Calculations on the reaction MoCl5 → MoCl4* + Cl* at a full inhibitor layer of trimethoxy(propyl)silane (bound by Si(nPr)(OMe)3 → SiC5H13O2* + CH2O* + ½ H2; 2.0 per nm²), less one molecule per cell, on clean W(110) (A = 1.48 nm², P = 10 Pa) with transition-state theory on rev-vdW-DF2//r²SCAN+rVV10 (remark: not checked against measurements; from a constrained structure, not a true saddle; other bonds change too; the reference layer relaxed to a lower form; with estimated vibrations) yield a lg(k_rev/s⁻¹), T = 400 °C of 9.0.